Computed values

C$_{16}$H$_{10}$F$_{4}$I$_{2}$N$_{6}$O$_{2}$ (#2)
functional: r²SCAN+rVV10
m$_{e}$*: 5.20 m₀

SrSnV$_{2}$O$_{8}$ (#15)
functional: r²SCAN
m$_{e}$*: 3.10 m₀

CdAlCl4 (P-1)
functional: r²SCAN+rVV10
m$_{e}$*: 0.85 m₀

CsGaO$_{2}$ (#61)
functional: r²SCAN
m$_{e}$*: 0.36 m₀

RbPdInCl$_{6}$ (#149)
functional: r²SCAN+rVV10
m$_{e}$*: 32.00 m₀

La$_{2}$CuZrO$_{6}$ (#11)
functional: r²SCAN
m$_{e}$*: 2.30 m₀

Bi2CdGeO6 (Pbcn)
functional: r²SCAN
m$_{e}$*: 0.40 m₀

RbBeScO3 (P21/m)
functional: r²SCAN
m$_{e}$*: 0.77 m₀

K$_{3}$YSc$_{2}$Se$_{6}$ (#12)
functional: r²SCAN+rVV10
m$_{e}$*: 0.70 m₀

K$_{2}$MnAuBr$_{6}$ (#87)
functional: r²SCAN+U+rVV10
m$_{e}$*: 0.63 m₀

CaPb$_{2}$P$_{2}$ (#194)
functional: r²SCAN+rVV10
m$_{e}$*: 0.28 m₀

LaRhF$_{6}$ (#148)
functional: r²SCAN
m$_{e}$*: 2.80 m₀

K$_{2}$Te$_{2}$O$_{7}$ (#74)
functional: r²SCAN
m$_{e}$*: 0.51 m₀

Li2AgSbS4 (I-4)
functional: r²SCAN
m$_{e}$*: 0.56 m₀

La$_{2}$BiCuSe$_{5}$ (#36)
functional: r²SCAN+rVV10
m$_{e}$*: 0.48 m₀

AtCl$_{3}$ (#36)
functional: r²SCAN+rVV10
m$_{e}$*: 1.60 m₀

Ba2CeNiO5 (Cmc21)
functional: r²SCAN+U
m$_{e}$*: 33.00 m₀

Ca2Zn2Sb3 (C2/m)
functional: r²SCAN+rVV10
m$_{e}$*: 0.30 m₀

Ta$_{2}$W$_{2}$O$_{11}$ (#5)
functional: r²SCAN
m$_{e}$*: 2.40 m₀

NiCo(PO$_{4}$)$_{2}$ (#11)
functional: r²SCAN+U
m$_{e}$*: 2.20 m₀

NaTcBr₅ (C2/c, monoclinic)
functional: r²SCAN+rVV10
m$_{e}$*: 1.50 m₀

ScPuS$_{3}$ (#62)
functional: r²SCAN
m$_{e}$*: 11.00 m₀

BaAu$_{2}$GeS$_{4}$ (#20)
functional: r²SCAN
m$_{e}$*: 0.36 m₀

MgMn$_{2}$F$_{6}$ (#148)
functional: r²SCAN+U
m$_{e}$*: 0.59 m₀